Simulation summary

Within r²SCAN ΔSCF, an In atom (neighbours O at 2.12, 2.18, 2.21, 2.25 and 2.26 Å; H at 1.95 Å; nearest metal In at 3.10 Å; 1.95 Å from the defect) at an O vacancy holding one H (charge +1; as H on metal; the missing O was bonded to 4 In; nearest metals In at 2.0 Å, In at 2.0 Å, In at 2.3 Å, In at 3.6 Å and In at 3.6 Å) in amorphous phase of In-Ga-Zn-O with 5:1:3 cation stoichiometry (remark: not checked against measurements; a learned potential made the glass; without the cell's charged background, about 0.2 eV higher per unit of positive charge) is found to have a core-electron binding energy shift ΔCEBE of In 3d from the In mean in the defect-free film of 0.24 eV.